crystal  symmetry  case  theory  remark  result
Pu₂RuOsB₈  Amm2  -  HISS  not the ground state  density of states within about 0.4 eV of the Fermi energy 0.084 states/eV per atom; electron spin polarization in an energy window around EF 10.48 %; maximum local spin moment 4.469 Bohr magnetons
Ti2Ru  P4/mmm  neutral Ti vacancy (14-fold site), 24-atom cell  r²SCAN  -  average outward displacement of the defect's nearest neighbors -0.010 Å; largest atomic shift in the host crystal 0.040 Å